Simulation summary

When the (110) surface of L10 FePt (P4/mmm) (7.6 Å film) is calculated with GGA-PBEsol, the surface energy σ is 2.57 J m⁻².

We ran r²SCAN on the (100) face of tetragonal WP (tungsten monophosphide) (I41md) (9.6 Å thick layer) (remark: doubtful: it includes the strain energy of another functional's geometry) and found that its surface energy σ is 2.37 J m⁻².

We ran LDA (VWN) on a monoclinic ordered Hf0.5Ti0.5Ge(010) slab (P21/m) (11.4 Å thick layer) (remark: doubtful: it includes the strain energy of another functional's geometry) and found that its surface energy σ is 1.87 J m⁻².

When a rhombohedral Al2NP(11-20) slab (R3m) (3.5 Å thick layer) is calculated with vdW-DF (remark: doubtful: it includes the strain energy of another functional's geometry), the surface energy σ is 0.55 J m⁻².

When an orthorhombic Ti3Nb2N5(001) slab (Immm) (7.6 Å thick layer) is calculated with r2SCAN+rVV10 (remark: doubtful: it includes the strain energy of another functional's geometry), the surface energy σ is 2.97 J m⁻².

We ran PW91 on an orthorhombic ordered Zr0.5Ti0.5O2(100) slab (Pmn21) (7.8 Å thick layer) (remark: doubtful: it includes the strain energy of another functional's geometry) and found that its surface energy σ is 0.42 J m⁻².

We ran LDA on a Rh2O3(II)-type aluminum(III) oxide(100) slab (10.6 Å thick layer) (remark: doubtful: it includes the strain energy of another functional's geometry) and found that its surface energy σ is 1.65 J m⁻². Experimentally, Al2O3 (phase not stated) has a mean surface energy of 0.905 J/m² (polycrystal).

We ran PBEsol+D3(BJ) on a hexagonal Au2AgSn(11-20) slab (P-6m2) (6.2 Å thick layer) (remark: doubtful: it includes the strain energy of another functional's geometry) and found that its surface energy σ is 1.37 J m⁻².

We ran SevenNet-l3i5 (machine-learned potential) on a hexagonal TiMoN2(11-20) slab (P-6m2) (8.5 Å thick layer) and found that its surface energy σ is 1.87 J m⁻².

We ran RPBE on the (100) surface of CdAl2 (Immm) (13.0 Å film) and found that its surface energy σ is 0.60 J m⁻².

When the (110) face of cubic Li3As (trilithium arsenide) (Fm-3m) (19.5 Å thick layer) is calculated with PET-OMat-S (machine-learned potential), the surface energy σ is 0.66 J m⁻².

When a rock-salt lead monotelluride(001) slab (Fm-3m) (9.7 Å thick layer) is calculated with PW91 (remark: doubtful: it includes the strain energy of another functional's geometry), the surface energy σ is 0.25 J m⁻².

When an orthorhombic InGaAlSb3(100) slab (Imm2) (8.9 Å thick layer) is calculated with PET-OMat-S (machine-learned potential), the surface energy σ is 0.43 J m⁻².

When an orthorhombic ordered NbW0.5Mo0.5(010) slab (Cmm2) (6.9 Å thick layer) is calculated with PET-OMAD-S (machine-learned potential), the surface energy σ is 2.71 J m⁻².

We ran WC on a L12 TiZn3(111) slab (8.9 Å thick layer) (remark: doubtful: it includes the strain energy of another functional's geometry) and found that its surface energy σ is 1.59 J m⁻².

When the (11-20) surface of Cd5SeTe4 (R3m) (6.8 Å film) is calculated with GGA-PBEsol, the surface energy σ is 0.29 J m⁻².